DFT results

atomistic model 4 of SiO₂ on the (001) surface of silicon, O atom (bonded to 2 Si at 1.63 to 1.64 Å with an angle of 127°; 7.4 Å into the amorphous SiO2 from the interface) in a stack / HSE06 (remark: one small model of the interface) / net charge on O from ground-state IAO population analysis: -0.92 e